Computed values

With PBE0, we obtain for CeWO4Cl in Pc a calculated electronic band gap of 3.9 eV.
With evGW0, we obtain for Bi3(TeO6)(BO3) in P6_3 (r²SCAN-relaxed geometry) a calculated electronic band gap of 4.7 eV.
With an optimally tuned hybrid with spin-orbit coupling, we obtain for InF3 in R-3c (on the r2SCAN structure) a calculated electronic band gap of 9.3 eV. In experiments on it, the band gap is 8.2 eV.
With HSE06+D3, we obtain for monoclinic NiP2 in C2/c (remark: D3 may have made this false) a calculated electronic band gap of 1.0 eV. Experimentally, it has an optical gap of 0.73 eV (298 K).